DFT results

CrNiGe [P6<sub>3</sub>/mmc] by PBEsol+SOC (remark: not the ground state) -> magnetic moment per atom 0.62 μB per atom
Ca2TaZrO6 [R3] by MACE-MPA-0 (machine-learned potential) -> mean atomic volume 13.2 Å³/atom
ordered Sn<sub>0.5</sub>Ge<sub>0.5</sub>S<sub>0.5</sub>Se<sub>1.5</sub> [P2<sub>1</sub>/m] by optPBE-vdW -> mean atomic volume 25.3 Å³/atom
B1 yttrium nitride, +1.6% biaxial strain in the (110) plane by SOGGA -> lowest q = 0 optical phonon frequency ν<sub>opt</sub> (minus sign if imaginary) 131.1 1/cm
Hf2ZrN2 [R3m], at 10 GPa by r2SCAN meta-GGA -> mean atomic volume 13.4 Å³/atom
Co<sub>3</sub>Pd<sub>5</sub> [P4/mmm], -3% biaxial strain in the (001) plane by PET-OMat-S (machine-learned potential) -> E<sub>strain</sub> 18.23 meV atom⁻¹, average in-plane normal stress (+ tensile, − compressive) -7.512 GPa
ordered YP<sub>0.25</sub>As<sub>0.25</sub>Sb<sub>0.5</sub> [P2/m] by r2SCAN-L (remark: doubtful: it includes the strain energy of another functional's geometry) -> E<sub>f</sub> -1.51 eV atom⁻¹
LaYScGaC [Pmmm], +0.8% biaxial strain in the (001) plane by DFT (PBEsol) -> N(E) within ~0.4 eV of E<sub>F</sub> 0.572 states/eV per atom, E<sub>strain</sub> 1.145 meV atom⁻¹, average in-plane normal stress (+ tensile, − compressive) 1.246 GPa